Calculated properties

TM run on orthorhombic hafnium iridium silicide Hf2IrSi2 (#71) finished: density of states N(E) averaged over approximately EF ± 0.2 eV = 0.527 states/eV per atom
DFT-r2SCAN run on trigonal Rh2NiZn3 intermetallic (#164), (10-10)-oriented surface, film 7.2 angstroms in thickness finished: density of states N(E) averaged over approximately EF ± 0.2 eV = 0.824 states/eV per atom
DFT-r2SCAN run on MgRh4Se8 (F-43m), (001) surface, 15.6 Å film finished: density of states N(E) averaged over approximately EF ± 0.2 eV = 0.591 states/eV per atom
DFT-PBEsol run on tetragonal Y3Cu intermetallic (#123), (110)-oriented surface, film 4.9 angstroms in thickness finished: density of states N(E) averaged over approximately EF ± 0.2 eV = 1.761 states/eV per atom
HSE06+D3(BJ) run on monoclinic zirconium niobium telluride ZrNbTe4 (#12), 2D sheet, layer count 1 finished: density of states N(E) averaged over approximately EF ± 0.2 eV = 0.422 states/eV per atom
WC run on ZrNi2Ga intermetallic, thin film exposing the (110) face, ≈8 Å thick, Ga → In substitution at the outermost Ga sites finished: density of states N(E) averaged over approximately EF ± 0.2 eV = 0.659 states/eV per atom
r²SCAN+SOC run on W5Mo (C2/m), (110) surface, 6.0 Å film finished: density of states N(E) averaged over approximately EF ± 0.2 eV = 0.883 states/eV per atom
DFT-HSE06 run on orthorhombic UBN (#63), (100)-oriented surface, film 7.1 angstroms in thickness finished: density of states N(E) averaged over approximately EF ± 0.2 eV = 0.419 states/eV per atom